rhombohedral ZnScGaO₄ (zinc scandium gallium oxide) (No. 160) was studied in DFT (r2SCAN), where its ε_∞ equals 4.04, its lowest zone-centre optical mode frequency equals 105 1/cm and its frequency of the highest optical mode at the Γ point (LO–TO splitting included) equals 696 1/cm.
Within r2SCAN+rVV10, monoclinic Tl₃CuBr₆ (thallium copper bromide) (No. 14) is found to have a bulk modulus K of 29 GPa.
rhombohedral As₄TeTh₅ (No. 166) was studied in r2SCAN+rVV10, where its bulk modulus K equals 102 GPa.
MgAl2Ge2 (P-3m1) was studied in optB86b-vdW, where its density ρ equals 3.75 g/cm³, its energy relative to competing phases equals -30 meV/atom and its N(E_F) equals 0.19 per eV per atom.